{"compound": "RbFeP₂O₇ (rubidium iron diphosphate)", "space_group": "P2₁/c", "system": "(010) surface plane, top layer a half-occupied layer of O, then O, O, O, FePO, P, Rb, O, O, O, O, Rb, P, FePO, O, O, O and 2 O, from the bulk band edges", "method": "HSE", "valence band maximum below the vacuum level [eV]": 8.78}